DFT results

a collision-limit estimate on ωB97M(2)//PBE0-D3(BJ) with Lindemann falloff run on the gas-phase reaction Ir(C2H4)2Cp → Ir(C2H4)2 + Cp (remark: not checked against measurements; far from the other functionals) finished: log10 of the upper limit to the rate constant in s⁻¹ at 300 °C in 100 Pa of N2 = -16.4
r2SCAN run on t-phase ZrO2 (P42/nmc) doped with 3.12% Ga (cation-site basis) and 1.56% F (anion-site basis), fully relaxed Zr31GaO63F supercell, one special quasi-random structure (remark: the same calculation in r2SCAN+rVV10 missed its lab check) finished: energy above the polar orthorhombic phase (Pca2_1) = 18.7 meV per formula unit
LDA run on wurtzite AlN with Lu on 8.33% of the cation sites, (0001) film at +1% biaxial strain, one quasi-random Al44Lu4N48 cell (remark: not checked against measurements) finished: κ_⊥ (static, perpendicular to c, fixed strain) = 8.65, static relative permittivity ε_r along c at constant strain = 10.66
r2SCAN + Boltzmann transport with a constant mean free path run on L21 Ni2ZrAl, r2SCAN-relaxed structure (remark: this method missed its lab check; the lattice has imaginary phonons at 295 K in one or more functionals; the bands' parts of the mean Hall coefficient nearly cancel, so unequal scattering could change even its sign) finished: effective carrier density derived from the magnitude of the averaged Hall coefficient at 295 K = 106 ×10²² cm⁻³, Hall mobility μ_H at 295 K per nanometer of mean free path = 0.0619 cm² V⁻¹ s⁻¹
HSE06-D3(BJ)//r2SCAN+rVV10 run on hydroxylated α-Al2O3(0001) with 15.3 bridging OH/nm², reaction O-H* + InMe3 → O-InMe2* + CH4 (first ligand exchange), surface supercell of 1.37 nm² (remark: r2SCAN+rVV10 missed its lab check on barriers) finished: activation energy from the adsorbed state = 1.11 eV, apparent barrier referenced to separated reactants = -0.24 eV, reverse barrier from the adsorbed products = 1.53 eV
r2SCAN on HSE06 geometries run on zinc-blende SiGe (F-43m, No. 216), Si vacancy defect paired with a H interstitial defect (Vac_Si–H_i), an ordered alloy, charge 0, spin 1/2, about Cs symmetry, nucleus: Si with 4 Ge at 2.40 Å, 6.05 Å from the atom with the most spin finished: Voronoi spin population of the atom = 0.017 electrons
r2SCAN+rVV10 run on amorphous InGaZnO4 with 6.9 OH per nm², reaction O-H* + In(acac)3 → O-In(acac)2* + Hacac (first ligand exchange), 1.16 nm² cell (remark: this method missed its lab check on barriers; crowded by its periodic images; one patch of a glass that a learned potential made) finished: activation energy from the adsorbed state = 0.61 eV, apparent barrier referenced to separated reactants = -1.36 eV, reverse barrier from the adsorbed products = 0.04 eV
r2SCAN-D4//ωB97X-D3(BJ) run on gas-phase ion-pair formation e⁻ + LaCl2(NEtMe) → LaCl2⁻ + NEtMe⁺ (rearranged) + e⁻ (remark: not checked against measurements) finished: E_th (thermochemical, 0 K) = 7.71 eV
ωB97M-V//ωB97X-D3(BJ) run on gas-phase dissociation AlH(OtBu)⁺ (rearranged) → Al(OtBu) + H⁺ (remark: not checked against measurements) finished: E_diss at 0 K = 8.27 eV
r2SCAN run on a-Ga2O3, 11 non-hydroxyl O atoms (those within 4 Å of the defect) at interstitial H (charge -1; as a hydroxyl; nearest metals Ga at 2.4 Å, Ga at 2.6 Å, Ga at 2.7 Å, Ga at 2.8 Å and Ga at 2.9 Å) (remark: not checked against measurements; a learned potential made the glass; metals trap two of the electrons, and in HSE06 such forms are almost never as stable as charge +1; includes a lasting rearrangement of the glass; without the cell's charged background, about 0.2 eV higher per unit of positive charge) finished: mean O 1s ΔBE (initial state, same atoms, defective minus defect-free) = 0.01 eV
PBEsol run on face-centered cubic Co, single vacancy (Vac_Co), minimum-energy geometry along the jump path (remark: the same calculation in RPBE missed its lab check) finished: relaxation volume = -3.4 Å^3
r2SCAN+rVV10 on rescaled r2SCAN geometries run on TiN (Fm-3m), S trapped at a vacancy of Ti (remark: not checked against measurements; the small cell strains the interstitial, raising its energy) finished: base-10 logarithm of the number of vacancies per host atom needed to bind half of the sulfur atoms at 100 °C = -31.6, base-10 logarithm of the number of vacancies per host atom needed to bind half of the sulfur atoms at 400 °C = -17.9, base-10 logarithm of the number of vacancies per host atom needed to bind half of the sulfur atoms at 800 °C = -11.5
r2SCAN+rVV10 on rescaled rev-vdW-DF2 geometries run on one Pt atom filling a single Mo vacancy 1.1 Å beneath the Si-terminated (112) facet of tetragonal-phase MoSi2 (remark: the same calculation in rev-vdW-DF2 missed its lab check on pure metals) finished: substitution energy of Pt for Mo relative to bulk Pt and bulk Mo = 0.53 eV, ΔE_seg (this site minus the equivalent site at 5.0 Å depth) = -1.04 eV
r2SCAN ΔSCF on r2SCAN+rVV10 geometries run on bare Mo(110), C atom (in C12H11Mo; bonded to H, 2 C and Mo; one of 6 alike) of reacted Mo(C6H6)2 (split into C12H11Mo (on Mo) and H (on Mo)), coverage 0.89 per nm² (remark: not checked against measurements; other products may be lower) finished: core-level C 1s binding-energy shift (relative to C bonded to H, 2 C and Mo in gaseous Mo(C6H6)2, after adding the adsorbate-free surface's work function) = -0.78 eV, initial-state part of the C 1s shift (relative to C bonded to H, 2 C and Mo in gaseous Mo(C6H6)2, after adding the adsorbate-free surface's work function) = 1.58 eV, final-state (screening) part of the C 1s shift (relative to C bonded to H, 2 C and Mo in gaseous Mo(C6H6)2, after adding the adsorbate-free surface's work function) = -2.36 eV
HSE06-D3(BJ)//r2SCAN+rVV10 run on bare amorphous HfO2, reaction Hf* + 2 AlCl3(g) → [2 Al in Hf's place, with 2 Cl adsorbed]* + HfCl4(g) at a top Hf atom (originally bonded to 5 O), 1.19 nm² cell (remark: not checked against measurements; one patch of a glass that a learned potential made; the new atom lies far from the old one's site) finished: energy change of the conversion reaction = -4.02 eV
LDA on r2SCAN+rVV10 geometries run on slab model of the orthorhombic Pca21 ZrO2 (110) surface (free-standing, 8 cation layers), polar along c, 1 × (2 N in place of 3 O) on each face of the 37 Å² cell (remark: not checked against measurements) finished: surface energy γ (mean of both faces, relative to the crystal and free NH3 and H2O at 0 K) = 3.69 J m⁻², energy measured from bulk monoclinic (P21/c) and reservoirs of free NH3 and H2O at 0 K = 1111.0 meV per cation, ΔE_bulk of the parent phase relative to the m-phase (P21/c) = 40.1 meV per cation, oxygen-to-nitrogen exchange reaction energy of the bare film with NH3, evolving H2O, per 3 O replaced by 2 N (negative when favoured) = 4.571 eV, vacuum-level difference ΔE_vac between the two sides (absolute value) = 0.01 eV